{"compound": "Ca3Ga4Si2", "system": "(110) film, about 8 Å thick (on the ordered crystal's own axes), with Sr for the outermost Ca", "method": "vdW-DF-C09", "electron work function [eV]": 3.33}
{"compound": "rhombohedral Al1 Ba1 Pd2", "space_group": "R-3m", "system": "Pd_Al (q = 0) defect, 52-atom cell, from the pure elements", "method": "r2SCAN+rVV10", "remark": "doubtful: it includes the strain energy of another functional's geometry", "E_f [eV]": 0.95}
{"compound": "tetragonal Ge2 Ni2 Pt1 Rh1", "space_group": "P4mm", "system": "Al_Ge defect (next to 4 Ni, 4 Pt and 1 Rh), 12.5% Al", "method": "r²SCAN", "unit-cell parameter a [Å]": 3.575, "lattice constant c [Å]": 6.205, "mean distance between the dopant and its 9 nearest neighbours [Å]": 2.479, "relative variation of the volume per atom [%]": -0.239}
{"compound": "Fe2 Ni5 Pt2", "system": "(100) surface slab, about 12 Å thick (on the ordered crystal's own axes), with Co for the outermost Ni", "method": "HISS", "net magnetization [μ_B/atom]": 1.53}
{"compound": "orthorhombic Al1 Co1 La1(100)", "space_group": "Pbcm", "system": "5.6 Å film", "method": "HSE06", "theoretical bandgap [eV]": 0.00}
{"compound": "V5Cr4Zn", "space_group": "P4/mmm", "system": "(110) surface, 6.2 Å film", "method": "PBEsol", "surface energy σ [J/m²]": 3.02}
{"compound": "In4PAs3", "space_group": "Pm", "method": "HSE06", "theoretical max. energy gap near EF [eV]": 0.622, "theoretical energy separation between the highest filled and lowest empty states [eV]": 0.622}
{"compound": "tetragonal Bi1 In2 Ti5", "space_group": "I4/mmm", "system": "Tl_In defect, 1 in 8", "method": "r2SCAN+SOC", "remark": "doubtful: it includes the strain energy of another functional's geometry", "substitutional energy [eV]": 0.55}